tetragonal CuMoTi₆ [I4/mmm, tetragonal] by optPBE-vdW -> D(E) averaged from about 0.4 eV below to about 0.4 eV above EF 1.279 states/eV per atom
orthorhombic AuNaGe [Imm2, orthorhombic], neutral Ge vacancy, supercell size: 24 atoms by r2SCAN -> D(E) averaged from about 0.4 eV below to about 0.4 eV above EF 0.289 states/eV per atom
SrMg2InGe [I4mm] by PBEsol -> D(E) averaged from about 0.4 eV below to about 0.4 eV above EF 0.299 states/eV per atom
hexagonal AgPdLa₂Ge₂ [P-6m2, hexagonal], (11-20) surface, 11.0 Å thick film by PBEsol -> D(E) averaged from about 0.2 eV below to about 0.2 eV above EF 0.725 states/eV per atom
K3TiNb2O9 [P-3m1], neutral O interstitial, 30-atom cell, from the pure elements by PBEsol -> formation energy 0.76 eV
trigonal VWTa₂S₈ [P3m1, trigonal] by PBEsol+DMFT -> largest lasting magnetic moment of any d shell in the paramagnetic regime 0.601 μ_B, maximum instantaneous local moment of a d shell 1.852 μ_B
MgZnGa [C2/m] by HISS -> D(E) averaged from about 0.4 eV below to about 0.4 eV above EF 0.248 states/eV per atom
tetragonal Ga₃ZnCo₄ [P4/mmm, tetragonal], (110) surface, 10.0 Å thick film by PBEsol -> surface energy per unit area 1.96 J/m²